Computed values

According to r²SCAN, the Ti-Pd-Cu compound Ti₂PdCu₃ (C2/c) has a nearest neighbours (Cu–Cu) of 2.40 Å, a nearest neighbours (Pd–Cu) of 2.54 Å and a nearest neighbours (Ti–Ti) of 2.55 Å.
According to r²SCAN+rVV10 shifted to the HSE06 gap, lithium plutonium chloride (Li₃PuCl₇) (Cm) has a calculated onset above band gap of 0.11 eV, an onset of direct absorption at 10 per μm of 3.39 eV, a direct absorption at 589 nm of 0.00 per μm and an efficiency of an ideal solar cell 0.5 μm thick by direct absorption of 14.2 %.
At the r²SCAN+rVV10 level, C₅H₁₁GdO₈ (P2₁/m) shows an electron density of states mass of 36 m_e, an effective density of conduction states at 300 K of 5.3e+21 per cm³, a distance to the next conduction band of its spin of 0.00 eV, a distance to the conduction bottom of the other spin of 0.29 eV, a hole mass of 10 m_e and a hole density of states mass of 8.8 m_e.
At the r²SCAN+rVV10 level, Sn₆Te₅S (C2/m) shows a band centre from the Fermi level (filled shells, Te 5p) of -3.42 eV, an electrons per atom (filled shells, S 3p) of 4.6 and a band centre from the Fermi level (filled shells, S 3p) of -3.82 eV.